First-principles data

Ba-Ni-In compound BaNi2In (space group #194) / r²SCAN / interband ε2 (3 eV) 5.9 / interband ε2 (5 eV) 4.1
La2Mg4PdPt (space group Amm2) / r²SCAN / interband ε2 (0.5 eV) 59 / interband ε2 (0.75 eV) 45 / interband ε2 (1 eV) 32 / interband ε2 (1.25 eV) 24 / interband ε2 (1.5 eV) 24 / interband ε2 (2 eV) 21